Computed values

According to HSE06 on r2SCAN geometries, a Zn atom (bonded to 4 O; 3.79 Å from the defect) at an O vacancy holding one H (charge -1; as H on metal; the missing O was bonded to 2 Ga and 2 Zn; nearest metals Zn at 1.8 Å, Zn at 2.2 Å, Ga at 2.7 Å, Ga at 3.1 Å and Ga at 3.4 Å) in amorphous In-Ga-Zn oxide (In:Ga:Zn = 1:3:6) (remark: such values missed their lab check; a learned potential made the glass; it may ionize in a larger cell; metals trap two of the electrons, and in HSE06 such forms are almost never as stable as charge +1; the sign means little, as η is near 1) has a C_Q (e²qQ/h) of ⁶⁷Zn of 20.8 MHz.
At the optB88-vdW//rev-vdW-DF2 level, the surface reaction SiH3Cl* → SiH2Cl* + H* over IrSi(011), Si-terminated, axes b < a < c, with a preadsorbed Ir density of 19.1 per nm² (1.57 nm² cell) (remark: the same calculation in rev-vdW-DF2 missed its lab check on clean surfaces' barriers; the saddle is mainly another motion than the bond's breaking) shows a saddle-point energy with respect to the gaseous reactant of -0.52 eV.
According to r2SCAN-D4/SMD//B3LYP-D4 with 12 explicit outer waters, the aqueous-phase association [As(C2H3O2)(OH)2] + C2H4O2 ⇌ [As(C2H3O2)2(OH)(H2O)] (ligand, in any protonation state: acetate) (remark: not checked against measurements, and ωB97M-V/SMD's mean absolute error on binding constants is 2.5 log units) has a logarithmic equilibrium constant log K at 25 °C of -5.8.
At the HSE06 on r2SCAN geometries level, an O atom (bonded to 2 Ga and 1 Zn; to 3 Ga and 1 Zn without the defect; 2.73 Å from the defect) at interstitial H (charge -1; as H on metal; nearest metals Ga at 1.6 Å, Ga at 1.6 Å, Ga at 2.9 Å, Ga at 3.0 Å and Ga at 3.3 Å) in amorphous Ga-Zn oxide (Ga:Zn = 5:1) (remark: such values missed their lab check; a learned potential made the glass; usually not the lowest form at this charge) shows a nuclear quadrupole coupling constant C_Q of ¹⁷O of 3.68 MHz.
At the PW6B95-D3(BJ)//ωB97X-D3(BJ) level, the vapor-phase conversion of WH3Br2 and SiH4 into WH4Br and SiH3Br by exchange of ligands (remark: not checked against measurements; the saddle lies below the separated products; strong spin-orbit coupling is left out) shows a doublet TS enthalpy relative to isolated reactants (T = 298 K) of 49.1 kJ mol⁻¹.
At the DFT (r2SCAN) level, Ge interstitial in a-Ta2O5 (charge 0, mean over cells' lowest sites) (remark: a learned potential made the glass) shows a Bader charge of Ge of 0.65 e and a net spin magnetization of 0.0 μ_B.
At the r2SCAN on HSE06 geometries level, a defect pair of a W-on-Hf substitution and an interstitial H atom (W_Hf–H_i) in baddeleyite-type hafnia (charge 0, spin 1/2, about C1 symmetry, nucleus: Hf with 7 O at 2.04 to 2.25 Å, 3.31 Å from the atom with the most spin) (remark: hardly checked against measurements for such a metal; the isotropic part lacks core polarization) shows a ¹⁷⁷Hf isotropic hyperfine parameter a_iso of 6.55 MHz and a ¹⁷⁷Hf dipolar HFC A_dip (A∥ = A_iso + 2A_dip) of 0.32 MHz.
According to DFT (r2SCAN), a Ga atom (with a share of the trapped electrons; neighbours O at 1.88, 2.01, 2.04 and 2.34 Å; nearest metal Ga at 2.64 Å; 1.67 Å from the defect) at an O vacancy (charge 0; the missing O was bonded to 3 Ga; nearest metals Ga at 1.7 Å, Ga at 1.7 Å, Ga at 2.1 Å, Ga at 3.1 Å and Ga at 3.2 Å) in amorphous Ga2O3 (remark: such values missed their lab check; a learned potential made the glass) has a C_Q (e²qQ/h) of ⁷¹Ga of -26.3 MHz and a η (EFG) of 0.20.